vdW-DF3-opt2 gives B2NP (space group P-4m2, #115) (remark: without LO-TO splitting) a highest optical phonon frequency at Γ of 966 cm^-1. DFT (r2SCAN) gives LiCuGa2Se3S (space group P1) a volume of 21.6 Å3/atom. DFT (PBEsol) gives Zn4SSeTe2 (space group P3m1, #156) a lowest zone-center optical phonon frequency (negative if imaginary) of 34.62 cm^-1, an average lattice thermal conductivity at 300 K of 7.626 W/(m·K), a lattice thermal conductivity κ⊥ (normal to c) at 300 K of 8.202 W/(m·K), a c-axis lattice thermal conductivity at 300 K of 6.473 W/(m·K) and an average lattice thermal conductivity of the isotopically pure crystal at 300 K of 7.862 W/(m·K). DFT-LDA gives GeSi7 (space group R3, #146) (on the lattice of SnSi7) a calculated bandgap energy of 0.00 eV.